DFT results

C10H12AgF3N2O2 in P-1; r2SCAN+rVV10; elastic stiffness constant C44: 9.0 GPa; elastic stiffness constant C55: 4.0 GPa; elastic stiffness constant C66: 14.0 GPa; elastic stiffness constant C14: 1.0 GPa; elastic stiffness constant C15: 0.6 GPa; elastic stiffness constant C16: -3.7 GPa
Cr2PdAg2S6 in C2/m; r2SCAN meta-GGA; elastic shear modulus: 15.4 GPa; elastic modulus (E): 41.4 GPa; Poisson ratio: 0.34; crystallographic density D_x: 4.57 g/cm³; K: 26.9 GPa; elastic anisotropy index Aᵁ: 28